DFT results

When a V_Te^{×} center (next to 2 Sn and 3 Y) in YAgSnTe3 in P21/m, #11 (vs. pure elements, 24 atoms/cell) is calculated with PET-OMAD-S (machine-learned potential), the formation enthalpy is 2.89 eV. When a V_Se^{×} center (site 5 of 8) in Hf4ZrSe8Te2 in P3m1, #156 (vs. pure elements, 45 atoms/cell) is calculated with r2SCAN+D3(BJ), the formation enthalpy is 3.64 eV. We ran PBEsol on a Mo_Ga^{×} center in MoMnGaC in P63mc, #186 (vs. pure elements, 32 atoms/cell) and found that its formation enthalpy is 1.86 eV. We ran SevenNet-0 (machine-learned potential) on a V_Mg^{×} center in MgSc2Sn in P4/mmm, #123 (vs. pure elements, 32 atoms/cell) and found that its formation enthalpy is 0.61 eV.